Ni2FeTe4 (C2/m) by r2SCAN meta-GGA (remark: the magnetic order is undecided) => maximum magnetic moment on an individual atom 2.95 Bohr magnetons, volume magnetization μ0M 0.13 T, unsigned degree of spin polarisation at EF 23 %, FM stabilisation energy against the most favourable competing order 3 meV per magnetic atom
Sc17Mo3TcO35F (P1) by r2SCAN meta-GGA (remark: the magnetic order is undecided) => maximum magnetic moment on an individual atom 2.10 Bohr magnetons, volume magnetization μ0M 0.05 T, FM stabilisation energy against the most favourable competing order -12 meV per magnetic atom
Co11Ga (P-3m1) by r2SCAN meta-GGA => maximum magnetic moment on an individual atom 1.92 Bohr magnetons, volume magnetization μ0M 1.69 T, unsigned degree of spin polarisation at EF 61 %, FM stabilisation energy against the most favourable competing order 19 meV per magnetic atom
Gd4Cu2O (I4/mmm) by r2SCAN meta-GGA (remark: the magnetic order is undecided) => maximum magnetic moment on an individual atom 7.10 Bohr magnetons, volume magnetization μ0M 0.00 T, unsigned degree of spin polarisation at EF 0.00 %, FM stabilisation energy against the most favourable competing order -2 meV per magnetic atom